r2SCAN + T-matrix and Boltzmann transport run on diamond cubic Si (Fd-3m), Co on Si's site, charge +1, no free-carrier scattering, 1e20 defects/cm³ (remark: this method missed its lab check on dopants that give free carriers) finished: mean phonon-defect scattering rate from the force-constant change alone (1 THz) = 0.088 ns⁻¹, mean phonon-defect scattering rate from the force-constant change alone (1.5 THz) = 0.44 ns⁻¹, mean phonon-defect scattering rate from the force-constant change alone (2 THz) = 1.4 ns⁻¹, mean phonon-defect scattering rate from the force-constant change alone (3 THz) = 7.7 ns⁻¹, mean phonon-defect scattering rate from the force-constant change alone (4 THz) = 72 ns⁻¹, mean phonon-defect scattering rate from the force-constant change alone (6 THz) = 89 ns⁻¹
r2SCAN + spin-orbit coupling run on Au (Fm-3m), after r2SCAN structural relaxation finished: ballistic conductance per area (across the (001) plane) = 0.865 ×10¹⁵ S/m², ballistic conductance per area (across the (110) plane) = 0.900 ×10¹⁵ S/m², ballistic conductance per area (across the (111) plane) = 0.841 ×10¹⁵ S/m²
rev-vdW-DF2 run on bilayer of PtSSe (S-Pt-Se from the bottom) on H-MoTe2 midway between AbA BaC and AbA CbA stacking, stacking written from the bottom layer up, anion sites capitalized, lattice mismatch fully accommodated by strain (remark: not checked against measurements) finished: electrostatic potential step (vacuum above minus below) = 320.7 mV
rev-vdW-DF2//r2SCAN+rVV10 run on amorphous HfO2 with 6.7 OH per nm², MoCl5 adsorbed on a full inhibitor layer of (dimethylamino)trimethylsilane (bound by SiMe3(NMe2) + H* → SiC3H9* + C2H7N; 2.5 per nm²), 1.19 nm² cell (remark: not checked against measurements; one patch of a glass that a learned potential made) finished: molecular adsorption energy (negative if bound) = -0.61 eV
r2SCAN meta-GGA run on rutile TiO2 (P42/mnm), vacancy of Ti next to interstitial H, charge -3 (remark: such values missed their lab check, which had only other elements) finished: initial-state Ti 2p binding-energy shift from the perfect crystal (one atom 2.6 Å from the defect's centre) = -0.31 eV, initial-state Ti 2p binding-energy shift from the perfect crystal (one atom 3.1 Å from the defect's centre, the lower in value of 2 sorts there) = -0.53 eV, initial-state Ti 2p binding-energy shift from the perfect crystal (one atom 3.1 Å from the defect's centre, the higher in value of 2 sorts there) = -0.07 eV, initial-state Ti 2p binding-energy shift from the perfect crystal (one atom 3.2 Å from the defect's centre) = -0.29 eV, initial-state Ti 2p binding-energy shift from the perfect crystal (one atom 3.4 Å from the defect's centre) = -0.27 eV, initial-state Ti 2p binding-energy shift from the perfect crystal (one atom 3.6 Å from the defect's centre) = -0.28 eV
r2SCAN meta-GGA run on amorphous phase of In-Ga-Zn-O with 1:4:1 cation stoichiometry, Ga atom (neighbours O at 1.90, 1.93, 1.93, 1.98 and 2.02 Å; nearest metal Ga at 2.97 Å; 3.43 Å from the defect) at interstitial H (charge 0; as H on metal; nearest metals Zn at 2.0 Å, Ga at 2.1 Å, Ga at 2.6 Å, Ga at 2.9 Å and Ga at 3.2 Å) (remark: a learned potential made the glass; this form is never the stable one in HSE06) finished: net s spin on the atom (in its PAW sphere) = -0.001 electrons, net p spin on the atom (in its PAW sphere) = -0.001 electrons, net d spin on the atom (in its PAW sphere) = 0.000 electrons
DFT-LDA run on wz-GaN with a cation-site Y concentration of 8.33%, (0001) monodomain film, in-plane biaxial strain -2%, a single quasi-random Ga44Y4N48 configuration (remark: not checked against measurements) finished: elastic constant C11 = 348 GPa, elastic constant C12 = 163 GPa, elastic constant C13 = 125 GPa, elastic constant C33 = 374 GPa, elastic constant C44 = 78 GPa
ωB97M-V/SMD//B3LYP-D4 run on the aqueous cleavage of the Ge-H bond of Ge(GeH3)(OH)2-H (a cluster model of germanium) by OH⁻, 3 further explicit waters, etchant at 1 mol/L, associative path (remark: this method missed its lab check) finished: electronic energy of the reactant complex relative to the separated reactants = -52.8 kJ/mol, electronic energy of the first transition state relative to the separated reactants (Ge-O forms) = -30.4 kJ/mol, electronic energy of the first intermediate relative to the separated reactants (adduct) = -50.5 kJ/mol, electronic energy of the second transition state relative to the separated reactants (Ge-H breaks) = 29.9 kJ/mol, electronic energy of the second intermediate relative to the separated reactants (with the bond broken and a new group on the center) = 13.3 kJ/mol, electronic energy of the third transition state relative to the separated reactants (2 H transfers) = 46.5 kJ/mol
LAK on r2SCAN geometries run on amorphous phase of In-Ga-Zn-O with 2:2:1 cation stoichiometry, O atom (bonded to 1 In, 1 Ga and 1 Zn; 3.13 Å from the defect) at interstitial H (charge -1; as H on metal; nearest metals Ga at 1.6 Å, In at 2.5 Å, Zn at 3.3 Å, Zn at 3.3 Å and In at 3.3 Å) (remark: such values missed their lab check; a learned potential made the glass; usually not the lowest form at this charge) finished: quadrupole coupling C_Q of ¹⁷O = 4.41 MHz
PBEsol ΔSCF on r2SCAN+rVV10 geometries run on clean (110)-oriented GaAs surface, surface Ga atom (bonded to 3 As, and to Br of the adsorbate; 0.2 Å below the adsorbate-free surface's top heavy atom) beside reacted HBr (split into Br (on Ga) and H (on As)), areal coverage of 0.74 per square nanometer (remark: its lab check passed, but had no case like this; other products may be lower) finished: core-level Ga 2p3/2 binding-energy shift (relative to the substrate's own line) = -0.21 eV
r2SCAN meta-GGA run on a Si dangling bond (backed by three C) near the interface of SiO2 on 4H-SiC(11-20), 0.8 Å into the 4H-SiC from interface 2, total charge +1, reaction: Si-H + H in a bond of the channel → bare Si + H2 (remark: one path at one site in one model; an end point may not be fully relaxed; a higher saddle may be missing; more than one step, with one saddle converged; the path dips below its start; only H's modes are counted; the same calculation in HSE06 missed its lab check) finished: zero-point correction to the forward barrier (with hydrogen) = -0.087 eV, zero-point correction to the forward barrier (with deuterium) = -0.062 eV, zero-point correction to the reverse barrier (with hydrogen) = -0.011 eV, zero-point correction to the reverse barrier (with deuterium) = -0.007 eV, zero-point correction to the reaction energy (with hydrogen) = -0.077 eV, zero-point correction to the reaction energy (with deuterium) = -0.054 eV
LC-ωPBE-D3(BJ)/SMD//B3LYP-D4 run on Ga-As bond breaking by OH⁻(aq) in GaAs modeled as a Ga(OH)2(H2O)-AsH2 cluster, 4 more waters included explicitly, 1 mol dm⁻³ etchant, proceeds by hydrolysis (remark: this method missed its lab check; includes the metal's uptake of water; the metal may hold too few waters) finished: Gibbs energy of the reactant complex relative to the separated reactants (25 °C) = -47.0 kJ/mol, Gibbs energy of the intermediate relative to the separated reactants (with the bond broken and no new group other than water on the metal, 25 °C) = 24.2 kJ/mol, Gibbs energy of the second transition state relative to the separated reactants (H transfer, 25 °C) = 25.8 kJ/mol, Gibbs energy of the product complex relative to the separated reactants (25 °C) = -44.8 kJ/mol